Simulation summary

We ran r²SCAN on Ba2LuB2O6Cl in P2_1/m and found that its E(VB) − E(VB−1) is 0.03 eV.